Simulation summary

compound  space group  case  theory  remark  result  experiment
CoPtGe2  P2_1/m, monoclinic  iron-for-cobalt substitution, 1 out of 8  r²SCAN  -  lattice constant a 5.370 angstrom; length of lattice vector b 3.544 angstrom; cell length c 6.137 angstrom; mean distance between the dopant and its 8 nearest neighbours 2.488 angstrom; ΔV_atom/V_atom 0.044 %  -
MgNiO3  R-3, rhombohedral  neutral interstitial hydrogen atom, 40-atom supercell  HSEsol  -  calculated largest energy gap near the Fermi level 2.546 eV; calculated electronic gap between occupied and empty levels 2.546 eV; total magnetization of the cell 1 μ_B; highest spin magnetic moment among all atomic sites 0.872 μ_B  -
quadruple perovskite SrFe4Cu3O12  -  neutral iron vacancy, 40-atom supercell  r²SCAN  -  average DOS within approximately ±0.4 eV of the Fermi level 0.236 states/eV per atom; spin polarization ratio near the Fermi energy -42.71 %; total magnetization of the cell 22.27 μ_B; highest spin magnetic moment among all atomic sites 3.830 μ_B  -
CdSn2Te3  I4/mmm  neutral Sn vacancy, 30-atom cell  HSE  -  average DOS within approximately ±0.4 eV of the Fermi level 0.235 states/eV per atom  -
Sr5Si4  C2/m, monoclinic  (010) face, slab thickness = 4.8 Å  GGA-PBEsol  -  vacuum work function 2.38 eV  -
TaMoCo3Al7  P1, triclinic  silicon-for-aluminum substitution (next to 10 Al, 1 Mo and 1 Ta), 1 out of 21  HSE  -  ΔE_sub 0.16 eV  -
L12 PtNi3  Pm-3m  -  HISS  -  magnetic moment 0.70 Bohr magnetons per atom  saturation moment per atom = 0.38 μB (Cu3Au type (L1_2), ordered, annealed, ordered; extrapolated to 0 K)
Ni2CuAl3  P4/mmm  (110) surface, 4.1 Å film  HSE  doubtful  average DOS within approximately ±0.2 eV of the Fermi level 0.377 states/eV per atom  -
Fe5Pt4Ni  Pmmm, orthorhombic  -  GAM  doubtful: it includes the strain energy of another functional's geometry  ΔE_f -0.17 eV per atom  -
Bi2SiO5  Cmc21  Ga substituting for Si, 1 in 4  evGW0@r2SCAN  -  calculated largest energy gap near the Fermi level 2.321 eV; calculated electronic gap between occupied and empty levels 1.697 eV  -
Zr2TiVS8  P2/m  Se substituting for S (site 4 of 4), 1 in 16  r2SCAN+D3(BJ)  -  lattice constant a 6.141 angstrom; length of lattice vector b 3.546 angstrom; cell length c 11.53 angstrom; mean distance between the dopant and its 3 nearest neighbours 2.579 angstrom; ΔV_atom/V_atom 1.996 %  -
NaSrCuF6  P312, trigonal  neutral interstitial copper, 27-atom cell, chemical potentials of the pure elements  r2SCAN+rVV10  -  ΔE_f -1.93 eV  -